DFT results

RPBE on rescaled r2SCAN geometries run on Cu (copper) (space group No. 225), N_i–N_i defect pair, supercell with 108 lattice sites (remark: not checked against measurements; only an order of magnitude, with no vibrational entropy) finished: base-10 logarithm of the mass-action constant for pair formation at 100 °C (dilute solution, concentrations per host atom) = 2.4, base-10 logarithm of the mass-action constant for pair formation at 400 °C (dilute solution, concentrations per host atom) = 1.5